tantalum disilicide in P6₂22, hexagonal, W solute, rich limits set by the pure elements or spontaneous vacancies, ignoring other compounds by RPBE on r²SCAN geometries (remark: the same calculation in r2SCAN missed its lab check; this route is in doubt) => equilibrium activation energy of diffusion by Ta vacancies, from its most stable site (Ta-rich) 8.29 eV, equilibrium activation energy of diffusion by Ta vacancies, from its most stable site (Si-rich) 6.95 eV
process SiH₃O(g) + e⁻ → SiH₃(g) + O⁺(g) + 2e⁻, parent molecule: siloxy radical by r²SCAN-D4//ωB97X-D3(BJ) (remark: not checked against measurements) => thermochemical threshold energy at 0 K 18.30 eV